First-principles data

Task: estimate the GGA-PBEsol result for ordered Mg0.75Cd0.25O (Cm, No. 8).
Answer: mean distance from the Cd site to its 5 nearest neighbours 2.197 Å

Q: What does PBE+D3(BJ) give for cadmium metasilicate (C2/m, No. 12)?
A: The mean distance from the Cd site to its 5 nearest neighbours is 2.269 Å.